Simulation summary

We ran DFT-r2SCAN on Al5C3N [P63mc] (-3% biaxial strain in the (10-10) plane) and found that its εs is 13.7.

We ran r2SCAN+D3(BJ) on CdAl2SnO6 [#164] (remark: without LO-TO splitting) and found that its top zone-centre optical mode is 932 cm-1.